Calculated properties

titanium tantalum vanadium nitride Ti4TaV3N4 (space group I4mm, #107)
functional: SevenNet-0 (machine-learned potential)
average volume per atom: 11.6 Å^3/atom

paolovite (Pd2Sn), gallium at the tin position (GaSn), sublattice concentration 1/8
functional: MS-B86bl
D(E) averaged from about 0.4 eV below to about 0.4 eV above EF: 0.327 states/eV per atom

CaMgAuAl intermetallic (space group C2/m, #12), (001) facet, 15.1 Å thick layer
functional: optPBE-vdW
calculated energy gap: 0.00 eV

hafnium tin sulfide HfSn2S6, gallium at the tin position (GaSn) in a sheet, sublattice concentration 1/8
functional: TM
work function Φ: 6.91 eV

FrTl3I4 (space group Cmmm), Mg substituting for Tl (site 1 of 2), 1 in 12
functional: HSE06
calculated HOMO-LUMO gap: 0.000 eV

Mg2Cu3Ge (space group R-3m), As substituting for Ge, 1 in 4
functional: TM
remark: doubtful: it includes the strain energy of another functional's geometry
ΔE_sub: 0.16 eV

cesium silver gold telluride Cs2AgAuTe2 (space group P-6m2, #187), (11-20) facet, 9.5 Å thick layer
functional: r2SCAN
mean NN distance: 2.961 Å
slab thickness between the outermost nuclei: 7.649 Å
minimum interatomic distance: 2.596 Å

cesium lithium bismuth bromide CsLi2BiBr6 (space group R-3, #148), nickel at the lithium position (NiLi), sublattice concentration 1/6
functional: PBEsol
ΔE_sub: 3.91 eV

calcium nickel zinc phosphide Ca2Ni4ZnP3 (space group P-4m2, #115), neutral phosphorus-on-nickel antisite (PNi) (site 1 of 3), supercell of 30 atoms
functional: PBEsol
D(E) averaged from about 0.4 eV below to about 0.4 eV above EF: 0.455 states/eV per atom

Ca2AgIn5 intermetallic (space group I4/mmm, #139), neutral indium-on-silver antisite (InAg), vs. pure elements, 32 atoms/cell
functional: PBEsol
ΔEf: -0.45 eV

La2Ag4InGa3 intermetallic (space group P-4m2, #115)
functional: HISS
D(E) averaged from about 0.4 eV below to about 0.4 eV above EF: 0.480 states/eV per atom

In6AsSb5 (space group P-1, #2), sulfur at the antimony position (SSb) (site 3 of 3), sublattice concentration 1/10
functional: r2SCAN
ΔE_sub: -1.11 eV

barium zirconium phosphide BaZrP2 (space group R-3m, #166), (11-20) facet, 7.8 Å thick layer
functional: HSE12s
calculated minimum direct band gap: 0.831 eV

CaNi2Pd2Ga6 intermetallic (space group Amm2, #38)
functional: PBEsol
D(E) averaged from about 0.4 eV below to about 0.4 eV above EF: 0.378 states/eV per atom
highest phonon frequency at q = 0 for the cell used in the calculation: 230.5 cm-1
CaPd4Ga6–CaNi4Ga6 mixing energy (P-6m2 endmembers as reference): -5.255 meV per atom

lithium metatitanate (010) (space group C2/c, #15), 8.6 Å thick layer
functional: PET-OMat-S+D3(BJ) (machine-learned potential)
specific surface energy: 2.47 J/m^2

CdZn5SSe5 (space group P3m1, #156), gallium at the zinc position (GaZn) (site 1 of 5), sublattice concentration 1/15
functional: PBEsol
remark: doubtful: the moment doesn't fit the electron count, so bands are partly filled on this k-mesh
total spin magnetic moment of the cell: 0.875 μB
maximum site-projected spin moment: 0.188 μB